{"compound": "gaseous BCl2(dmp)", "system": "name: dichloro(3-dimethylaminopropyl)borane", "method": "binary-encounter-Bethe (BEB) theory on G0W0 levels//ωB97X-D3(BJ)", "remark": "not checked against measurements", "electron-impact ionisation rate coefficient for Maxwellian electrons at kT = 2 eV [m³/s]": 5.6e-16, "electron-impact ionisation rate coefficient for Maxwellian electrons at kT = 3 eV [m³/s]": 4.9e-15, "electron-impact ionisation rate coefficient for Maxwellian electrons at kT = 5 eV [m³/s]": 3.3e-14, "electron-impact ionisation rate coefficient for Maxwellian electrons at kT = 10 eV [m³/s]": 1.8e-13}
{"compound": "gaseous InMe2(OSiMe3)", "system": "name: dimethyl(trimethylsiloxo)indium", "method": "binary-encounter-Bethe (BEB) theory on Hartree-Fock orbitals with an ωB97M-V threshold", "remark": "not checked against measurements", "electron-impact ionisation rate coefficient for Maxwellian electrons at kT = 2 eV [m³/s]": 5.6e-16, "electron-impact ionisation rate coefficient for Maxwellian electrons at kT = 3 eV [m³/s]": 4.5e-15}